{"compound": "Cs2Eu2PAs", "space_group": "P4mm", "method": "PBEsol", "mean density of states in a window of roughly ±0.2 eV centred on EF [states/eV per atom]": 3.236, "spin polarisation in the vicinity of the Fermi level [%]": 99.96, "maximum local spin moment [Bohr magnetons]": 6.609}
{"compound": "Ga3Sn2", "space_group": "R-3m", "method": "BLYP", "mean density of states in a window of roughly ±0.2 eV centred on EF [states/eV per atom]": 0.450}
{"compound": "L12 yttrium trialuminide", "method": "PBEsol", "mean density of states in a window of roughly ±0.2 eV centred on EF [states/eV per atom]": 0.305, "mean magnitude of the group velocity on the Fermi surface [10⁵ m/s]": 8.111}
{"compound": "LuCoC2", "space_group": "P4/nmm", "method": "PBEsol", "mean density of states in a window of roughly ±0.2 eV centred on EF [states/eV per atom]": 0.199, "Voigt–Reuss–Hill shear modulus [GPa]": 113.4, "aggregate Young's modulus Y (VRH) [GPa]": 288.4, "elastic tensor component C11 [GPa]": 344.9, "elastic tensor component C12 [GPa]": 149.3, "elastic tensor component C13 [GPa]": 122.4}